Computed values

ScAgGe(11-20) surface [P-6m2], 6.5 Å thick film; r2SCAN+SOC; workfunction: 4.2 eV
Sr2Ni3, thin (110)-oriented layer, ~9 Å thick; GGA-PBEsol; density of states within about 0.2 eV of the Fermi energy: 0.997 states/eV per atom
ScTi2N2(010) surface [Immm], 8.2 Å thick film; HSE06 hybrid DFT; calculated energy gap: 0.0 eV
V2MoAu [P4/mmm], neutral V-on-Mo antisite, 32-atom cell, from the pure elements; HSE06 hybrid DFT (remark: doubtful: it includes the strain energy of another functional's geometry); ΔEf: -0.1 eV
VIr2 [I4_1/amd]; v2-sregTM; total magnetic moment per atom: 0.1 μB per atom
SnW2MoS8 [Pmm2], Sb substituting for W (Sb_{W}) (site 1 of 2), 1 in every 4 substituted; r2SCAN+D3(BJ)-ATM; density of states within about 0.4 eV of the Fermi energy: 0.269 states/eV per atom
Ti5Sb(010) surface [Cmmm], 6.5 Å thick film; HSE06 hybrid DFT; density of states within about 0.2 eV of the Fermi energy: 1.610 states/eV per atom
BaSr2Sc2O6 [I4/mmm]; rigid-ion Morse (force field); incompressibility: 100 GPa
Sc2SbSe [R-3m]; MACE-MPA-0 (machine-learned potential); modulus of rigidity (Hill average): 41.48 GPa; E_VRH: 102.5 GPa; elastic stiffness constant C11: 111.2 GPa; elastic stiffness constant C12: 32.57 GPa; elastic stiffness constant C13: 47.28 GPa; elastic stiffness constant C33: 104.8 GPa
Sr2NiGe2 [C2/m]; HSE06 hybrid DFT; density of states within about 0.4 eV of the Fermi energy: 0.475 states/eV per atom
Sr2PdAl [R3m], neutral Al on the Pd site (Al_{Pd}), cell size N_atoms = 28; GGA-PBEsol (remark: doubtful); density of states within about 0.4 eV of the Fermi energy: 0.833 states/eV per atom
ilmenite-type ZnSnO3, Rh substituting for Zn (Rh_{Zn}), 1 in every 8 substituted; r2SCAN meta-GGA (remark: doubtful: a missing or small moment may come from starting with too little spin, or none); ΔE_sub: 3.4 eV